Calculated properties

At the DD-PBE0 on HSE06 geometries level, a complex of a H interstitial and Mg on a lattice site (H_i–Mg_C) in C (space group Fd-3m) (charge state +1, S = 1, approximately C_3v symmetry) shows a net spin on all the C atoms of 1.86 electrons, a net spin on all the H atoms of 0.04 electrons and a net spin on all the Mg atoms of 0.10 electrons.
According to HSE06, a •N≡Si2Ga dangling bond with an added F, near the interface of Si3N4 on polar-face GaN (depth 1.1 Å in a-Si3N4 from interface 1 with the Ga face (0001) of GaN) (remark: one site in one model) has a net spin moment (charge state +1) of 1 μB, a length of the F atom's shortest bond, to N (charge state +1) of 1.453 Å, an intrinsic atomic orbital (IAO) charge of the F atom (charge state +1) of -0.23 e and a largest Hirshfeld spin of one atom, on N (charge state +1) of 0.62 μB.
According to LAK on r²SCAN geometries, an O atom (bonded to 4 Zn at 1.93 to 2.22 Å) in amorphous Ga-Zn mixed oxide with a molar Ga-to-Zn ratio of 1:5 (melt-quench model no. 5, without defects) (remark: such values missed their lab check; a learned potential made the glass) has a quadrupole coupling C_Q of ¹⁷O of -2.43 MHz.
At the LAK on r²SCAN geometries level, AlAs:Sn (F-43m, N_Sn = 6.8×10²⁰ cm⁻³, 3.12% of Al sites) (periodically repeated neutral dopants, lattice constants fixed at the undoped r2SCAN values, no SOC) (remark: not checked against measurements; its carriers are neither clearly free nor bound) shows a magnetic moment per dopant of 0.35 μB, a magnetic moment on Sn of 0.05 μB and a magnetic moment on Sn's neighbors of 0.07 μB.
According to HSEsol, a complex of an Y-for-Hf substitution and a La-for-Hf substitution (YHf–LaHf) in hafnon (HfSiO4) (ground-state structure at each charge state q) (remark: the supercell may bias an open shell's anisotropy; not checked against measurements) has a slope of the formation energy with tensile biaxial strain in the (001) plane (charge 0) of -439 meV/%, a slope of the formation energy with tensile strain under uniaxial stress along [100] (charge 0, minimum over orientations) of -210 meV/% and a slope of the formation energy with tensile strain under uniaxial stress along [100] (charge 0, maximum over orientations) of -205 meV/%.
At the r2SCAN level, Pt on Si's site next to Te on Si's site in diamond cubic Si (space group Fd-3m) (charge +2) (remark: such values missed their lab check; one k-point can split like atoms by about 0.3 eV; the frozen core may make Si's shifts 10 to 20% too large) shows an initial-state Si 2p binding-energy shift from the perfect crystal (one atom 3.1 Å from the defect's centre, the lower in value of 2 sorts there) of 0.76 eV, an initial-state Si 2p binding-energy shift from the perfect crystal (mean over 2 atoms 3.1 Å from the defect's centre, the higher in value of 2 sorts there) of 0.83 eV, an initial-state Si 2p binding-energy shift from the perfect crystal (mean over 3 atoms 3.2 Å from the defect's centre) of 1.15 eV, an initial-state Si 2p binding-energy shift from the perfect crystal (mean over 7 atoms 4.0 Å from the defect's centre) of 0.59 eV and an initial-state Si 2p binding-energy shift from the perfect crystal (mean over 3 atoms 4.9 Å from the defect's centre) of 0.50 eV.
According to DD-PBE0, O interstitial in 5:1:6 (In:Ga:Zn) amorphous In-Ga-Zn oxide (site adopting a peroxide structure at charge 0, where one O sits 1.97 and 1.99 Å from two Zn and the other 2.15 and 2.24 Å from two In, electron chemical potential at the CBM, energies relative to ½O2) (remark: a learned potential made the glass; not checked against measurements, and a related check on crystals missed; one site in one model; includes a lasting rearrangement of the glass) has a formation energy (charge -2) of -1.00 eV.
According to DLPNO-CCSD(T)/CBS//B3LYP-D4 plus ωB97M-V/SMD solvation, the wet-etch step in which OH⁻(aq) cleaves the Si-Si bond of SiH3-SiH3 (cluster model of Si) (+1 explicit H2O, [etchant] = 1 M, associative route) (remark: this method missed its lab check; the change with temperature is unreliable; with so few waters the barrier may be far off) has a log10 of the Eyring rate per bond in s⁻¹ (80 °C, 1 mol/L of etchant) of 5.8.
According to HISS, a Zn-for-Si substitution (ZnSi) in zinc-blende Si0.5Ge0.5 (space group F-43m) (ordered alloy, total magnetic moment 1 μB for q = -1 and 0 μB for q = -2) (remark: this method missed its lab check) has a transition level above valence band (-1/-2) of 0.52 eV and a transition level below conduction band (-1/-2) of 0.83 eV.
According to r2SCAN, an In atom (bonded to 5 O; 2.76 Å from the defect) at an O vacancy holding two H (charge +2; as one H on metal and a hydroxyl; the missing O was bonded to 3 In and 1 Zn; nearest metals Zn at 1.8 Å, In at 2.2 Å, In at 2.3 Å, In at 2.8 Å and In at 3.0 Å) in amorphous In-Zn mixed oxide with a molar In-to-Zn ratio of 1:1 (remark: not checked against measurements; a learned potential made the glass; without the cell's charged background, about 0.2 eV higher per unit of positive charge; with the core hole its sign may differ) has an initial-state In 1s binding-energy shift (relative to its element's mean in the defect-free film) of 0.36 eV and an initial-state In 1s binding-energy shift (relative to the same atom without the defect) of -0.08 eV.
According to DD-RSH-CAM, interstitial Fe in Al4Sb3As (space group P-43m) (an ordered alloy) (remark: a lower state may be missing; a less sure level; this method missed its lab check on levels) has an emission width at 300 K (hole capture at charge +1) of 0.21 eV.
According to r²SCAN-D4/SMD//B3LYP-D4, the aqueous etching reaction in which HF acts with H3PO4 to split the Si–N bond of Si(NH2)F2-NHSiH3 (a model cluster for Si3N4) (3 more waters included explicitly, 1 mol dm⁻³ etchant with its components already associated, proceeds associatively, not by the lowest path found) (remark: this method missed its lab check; ωB97M-V's Si-N barriers are far below those from measured etch rates) has a Gibbs energy barrier at 25 °C (largest rise from the reactants or any minimum reached first) of 81.3 kJ/mol.